Q: What does MS-PBEl give for Si4C3Ge [No. 215] (+1.5% biaxial strain in the (001) plane)?
A: The theoretical band gap is 0.0 eV.

Task: estimate the PBEsol result for PtN2 [Pa-3] (+1.5% uniaxial strain along [001]).
Answer: volume per atom 9 Å³ per atom

Task: estimate the GW (G₀W₀@r²SCAN) result for Ba2AgO2F [No. 166].
Answer: theoretical band gap 4.1 eV

Task: estimate the PBEsol result for ordered AlSe0.5S0.5 [No. 160].
Answer: arithmetic mean of the Voigt and Reuss shear moduli 19.40 GPa, Young's modulus (Voigt–Reuss–Hill average) 47.65 GPa, elastic tensor component C11 107.4 GPa, elastic tensor component C12 27.91 GPa, elastic tensor component C13 7.25 GPa and elastic tensor component C33 26.94 GPa

Q: What does HSE06 give for Hf4CB3 [No. 221]?
A: The ΔE_f is -0.5 eV per atom.

Task: estimate the PET-OMat-S (machine-learned potential) result for ScRh2CuB [No. 123].
Answer: lowest ω_opt(Γ) (< 0 if imaginary) 42.88 cm^-1

Task: estimate the BEEF-vdW result for ordered Sc0.5Al0.5N [No. 160].
Answer: lowest ω_opt(Γ) (< 0 if imaginary) 167.2 cm^-1

Task: estimate the rVV10 result for ordered HfS0.5Se1.5 [No. 6].
Answer: volume per atom 25 Å³ per atom

Q: What does MACE-MPA-0 (machine-learned potential) give for ordered Mg0.75Zn0.25Se0.75Te0.25 [No. 8]?
A: The bulk modulus is 44 GPa.

Task: estimate the PET-MAD-S 1.6 (machine-learned potential) result for VRu2Zn [Fm-3m] (at 10 GPa).
Answer: lowest ω_opt(Γ) (< 0 if imaginary) 202.5 cm^-1

Q: What does PBEsol give for CsKNa2C4 [Pmm2]?
A: The bulk modulus is 25 GPa.

Task: estimate the HSE06 result for Al5As3P2 [R3m].
Answer: theoretical band gap 2.0 eV